DFT results

With PBEsol, we obtain for Li solute atom at the Σ9 (114) symmetric tilt grain boundary about the [1-10] axis in body-centred cubic Mo (0.84 nm² per solute atom) (remark: the same calculation in r2SCAN missed its lab check) a segregation energy from a substitutional site in bulk Mo (negative if bound) (most stable site) of -0.56 eV.